Computed values

Ni₂RhTe₄ (C2/m) by DFT-PBEsol → mean nearest-neighbour (NN) distance of rhodium for a coordination number of 7 2.689 Å, mean nearest-neighbour (NN) distance of nickel for a coordination number of 7 2.634 Å